Simulation summary

When Ir substituting for one Cu atom in the first layer of the Cu(111) surface is calculated with RPBE on rescaled rev-vdW-DF2 geometries (remark: the same calculation in rev-vdW-DF2 missed its lab check on pure metals), the substitutional energy of Ir at the Cu site (μ_Ir and μ_Cu from the pure solids) is 0.49 eV and the energy of segregation from the corresponding site 4.1 Å deep to this site (negative if favorable) is 0.30 eV.

We ran rev-vdW-DF2 on the reaction Al(CH3)Cl2* → AlCl2* + CH3* on Al/Co-terminated CoAl(110) and found that its length of the breaking Al-C bond in the transition state is 2.26 Å, its abs(ν_imag) at the TS, rigid slab is 128 cm-1, its total net Bader charge of the adsorbed species in the TS geometry is -0.14 e and its ZPE difference between transition state and initial state is -0.03 eV.

When MeSH adsorbed on amorphous SiO2 with 4.1 F per nm² (coverage 0.69 × 10¹⁴ cm⁻², molecular state) is calculated with rev-vdW-DF2//r2SCAN+rVV10 (remark: not checked against measurements; one small patch, and a learned potential made the glass; the surface is metastable, as it has a lower form), the binding energy to the surface (negative if bound) is -0.34 eV.

When interstitial H next to interstitial O in α-Al2O3 (space group R-3c) (charge -1, C1 symmetry, local vibrational mode: the highest of 5, mainly a stretch of O-H) is calculated with r2SCAN, the mode kinetic energy fraction on the defect H is 0.94, the fraction of the mode's kinetic energy on one O atom 0.99 Å from the defect H atom is 0.05 and the angle of the mode eigenvector to the crystallographic c axis at the defect's hydrogen atom is 40 deg.

We ran transition-state theory on r2SCAN+rVV10 on the reaction [C2H5S]* + Mo(CO)6 → [C2H5S]Mo(CO)5* + CO at a full inhibitor layer of ethanethiol (bound by EtSH → C2H5S* + ½ H2; 5.9 per nm²) on bare Mo(110) (1.54 nm² cell, gas at 10 Pa) (remark: not checked against measurements; from a constrained structure, not a true saddle; the final products' energy is unknown; with estimated vibrations) and found that its log10(r_net / s⁻¹) per site at 150 °C, competing reactions neglected is -49.1, its log10(r_net / s⁻¹) per site at 250 °C, competing reactions neglected is -40.4 and its log10(r_net / s⁻¹) per site at 350 °C, competing reactions neglected is -34.5.

We ran ωB97M-V//ωB97X-D3(BJ) on the gas-phase dissociative ionization e⁻ + SeH(NHMe) → SeH⁺ + NHMe + 2 e⁻ (remark: not checked against measurements) and found that its thermodynamic threshold (T = 0 K) is 11.93 eV.

We ran rev-vdW-DF2 on the saddle-point configuration for an inward H hop at the W(110) surface (between the most stable absorbed states of H at depths ≤ 2.15 Å and 2.15–4.3 Å, at 1.8 atoms/nm²) and found that its height of H relative to the top atomic plane of the clean surface is -2.13 Å, its distance from the hydrogen atom to its nearest tungsten neighbor is 1.77 Å and its q_Bader(H) is -0.48 e.

We ran r2SCAN+rVV10 on C40 NbSi2 and found that its change in equilibrium volume relative to rev-vdW-DF2 is -1.5 %.

When a Zn atom (bonded to 4 O; to 3 O without the defect; 2.54 Å from the defect) at interstitial H (charge -1; as a hydroxyl; nearest metals Zn at 2.5 Å, Zn at 2.5 Å, In at 2.6 Å, Ga at 2.7 Å and Ga at 2.9 Å) in low-density amorphous structure of InGaZnO4 at 5.53 grams per cubic centimetre is calculated with HSE06 on r2SCAN geometries (remark: such values missed their lab check; a learned potential made the glass; metals trap two of the electrons, and in HSE06 such forms are almost never as stable as charge +1), the C_Q(⁶⁷Zn) is -33.5 MHz.

We ran PBEsol on r2SCAN+rVV10 geometries on a shorted FeCAP made of (001)-oriented Pca21 Hf0.5Zr0.5O2 and Mo(110) electrodes (8 cation planes thick, ordered alloy, bcc Mo strained to fit the film, abrupt single-domain model, polarization counted from cubic fluorite, with 1/2 O removed and 1/2 N added for each outermost cation at its top interface) (remark: not checked against measurements) and found that its up-minus-down polarization difference in n-type SBH, averaged over both electrodes is 0.02 eV and its up-polarity energy with respect to down polarity is -0.14 J/m^2.

When the aqueous cleavage of the Si-O bond of Si(CH3)3-OSi(OH)3 (a cluster model of a silylated oxide or low-k film) by HCl (3 additional explicit water molecules, 1 M preassociated etchant, direct pathway without adduct formation) is calculated with PBE0-D3(BJ)/SMD//B3LYP-D4 (remark: this method missed its lab check; the change with temperature is unreliable), the log10(k_Eyring/s⁻¹) per bond at 80 °C with 1 mol/L pre-associated etchant is -4.1.

We ran ωB97M-V without VV10//ωB97X-D3(BJ) on gaseous InEt(hmds) (name: (bis(trimethylsilyl)amido)(ethyl)indium) and found that its magnitude of the dipole moment is 1.02 D.